Computed values

When the reaction O-Sn(OMe)3* + H2O → O-Sn(OH)(OMe)2* + MeOH (co-reactant's ligand exchange; following O-H* + Sn(OMe)4 → O-Sn(OMe)3* + MeOH; the grafted Sn is bonded to one O and one OH of the surface) on α-cristobalite SiO2(101) with 4.9 single silanols per nm² (1.63 nm² cell) is calculated with r²SCAN+rVV10, the calculated pre-reaction bandgap of the thin slab with surface states included is 3.88 eV, the calculated transition-state bandgap of the thin slab with surface states included is 4.81 eV and the calculated thin-slab band gap with surface states for the product surface after any gaseous product has desorbed is 4.43 eV.